Crystal & System & Functional & Result \\
\hline
[B(C2O4)(OH)(H2O)] in water & tetrahedral, singlet, ligand bound by 2 carboxyl O; ligand, in any protonation state: oxalate & ωB97M-V/SMD//B3LYP-D4 with no outer waters & IAO partial charge of B 0.99 e; intrinsic atomic orbital charge on the oxalate ligand -1.02 e; q_IAO(OH ligand) -0.35 e; q_IAO(H2O ligand) 0.38 e; max q_IAO(H) 0.473 e \\
[BF3(H2O)] in water & tetrahedral geometry, singlet state & ωB97M-V/SMD//B3LYP-D4 with no outer waters & IAO partial charge of B 1.15 e; average F ligand charge (IAO) -0.50 e; q_IAO(H2O ligand) 0.36 e; max q_IAO(H) 0.472 e \\
[BF(OH)2] in water & trigonal planar, singlet & ωB97M-V/SMD//B3LYP-D4 with no outer waters & IAO partial charge of B 1.10 e; intrinsic atomic orbital (IAO) partial charge of the F ligand -0.46 e; mean IAO charge of the hydroxo ligands -0.32 e; max q_IAO(H) 0.434 e \\
[B(C4H4O6)(OH)2]⁻(aq) & tetrahedral, singlet, ligand bound by 1 alcohol O and 1 carboxyl O, protonated at alcohol O and carboxyl O; ligand, in any protonation state: L-tartrate & ωB97M-V/SMD//B3LYP-D4 with no outer waters & IAO partial charge of B 0.90 e; intrinsic atomic orbital charge on the L-tartrate ligand -1.13 e; mean IAO charge of the hydroxo ligands -0.38 e; max q_IAO(H) 0.403 e \\